First-principles data

Q: What does r2SCAN+rVV10 give for cubic Nb (100)/cubic HfN (100)?
A: The work of separation is 4.71 J/m², the shortest distance across is 2.24 Å and the contact potential is 1.80 eV.

Task: estimate the r2SCAN+rVV10 result for 1L-Bi2Te3/1L-SnSe2.
Answer: binding energy 13.4 meV/Å², spacing 3.53 Å and interface dipole -0.103 eV

Task: estimate the r2SCAN+rVV10 result for hexagonal TaB2 (0001)/monoclinic SrAl4O7 (100).
Answer: shortest distance across 2.12 Å and interface dipole 3.33 eV

Task: estimate the r2SCAN+rVV10 result for cubic Pd (100)/cubic ZnTe (100) (remark: this method failed a lab check: work of separation).
Answer: work of separation 2.45 J/m²

Q: What does r2SCAN+rVV10 with HSE06 band edges give for Immm CsS(101) on Pm-3m BaZrO3(110)?
A: The valence offset (film less substrate) is 0.862 eV and the conduction offset (film less substrate) is -1.11 eV.

Task: estimate the r2SCAN+rVV10 result for cubic BN (100)/orthorhombic ScAlN2 (010) [wurtzite (10-10)].
Answer: work of separation 3.36 J/m², shortest distance across 1.46 Å and interface dipole 2.86 eV

Q: What does r2SCAN+rVV10 give for P63/mmc Zr(10-11) on R-3m NaLuS2(0001), fit 2 (remark: this method failed a lab check: work of separation)?
A: The work of separation is 0.517 J/m².

Q: What does DFT (r2SCAN) give for a VZn2(1 0 7) slab (space group I4/mmm)?
A: The work function is 4.4 eV.

Task: estimate the r2SCAN+rVV10 result for K3AlO3 (space group C2/m).
Answer: work of adhesion to Ag(001) by r2SCAN+rVV10 0.53 J/m², energy of the interface with Ag(001) by r2SCAN+rVV10 1.23 J/m² and wetting ratio with Ag(001) by r2SCAN+rVV10 0.21

Q: What does r2SCAN+rVV10 with HSE06 band edges give for a film of hexagonal TaGe2 (10-10) on triclinic HfZrO4 (101) [baddeleyite (-101)] (remark: this method failed a lab check: a barrier's change between two metals on one substrate)?
A: The electron barrier is 1.34 eV and the hole barrier is 4.03 eV.

Q: What does r2SCAN+rVV10 give for cubic ErMg (110)/tetragonal CuAlTe2 (110)?
A: The shortest distance across is 2.60 Å and the interface dipole is -0.260 eV.

Task: estimate the r2SCAN+rVV10 result for CoBe3 (space group Fm-3m).
Answer: energy given off on taking up solid Mg 0.00 eV per Mg atom and mass that the first step takes up as Mg 0.0 %